When Li₂MgSnTe₄ [#82] is calculated with DFT (PBEsol) (remark: doubtful), the mean electron effective mass is 0.57 m_e.
We ran DFT (PBEsol) on Mg₂SnS₄ [#227] and found that its mean electron effective mass is 0.10 m_e.
When BaOsGeO6 [P312] is calculated with rSCAN (remark: doubtful: the gap is so narrow that the bands may be inverted), the mean electron effective mass is 2.63 m_e.
We ran WC on Na₂InGaS₄ [#38] and found that its mean electron effective mass is 0.23 m_e.